Computed values

| Formula | Case | Functional | Remark | Result |
|---|---|---|---|---|
| Ru(0001) with no preadsorbed species | band of the antisymmetric Si-C stretch of CH3 bonded to Ru and Si (one mode per cell) at the reacting site before the step SiMe3* → SiMe2* + Me* (earlier: SiMe3(NMe2) dissociates at its bond to NMe2), 1.0 nm² cell | r²SCAN+rVV10 | - | mean length of the stretching bonds 1.929 Å; Cartesian force constant between the bond's two atoms (along the bond) 9.0 eV/Å² |
| amorphous SiO2 with 4.1 OH/nm² | band of the N-C stretch of CH3 bonded to N (mixed with the N-C stretch of CH2 bonded to C and N; the higher in wavenumber of 2 such; one mode per cell) at the reacting site before the step (O)2Hf(NEtMe)2* + H2O → (O)2Hf(NEtMe)(OH)* + HNEtMe (earlier: Hf(NEtMe)4 binds at O-H and loses NEtMe as HNEtMe, then the grafted group loses NEtMe as HNEtMe to another O-H), 1.5 nm² cell | r²SCAN+rVV10 | one small patch, and a learned potential made the glass | mean length of the stretching bonds 1.449 Å; Cartesian force constant between the bond's two atoms (along the bond) 20.4 eV/Å²; share of the named motion in the band 61 % |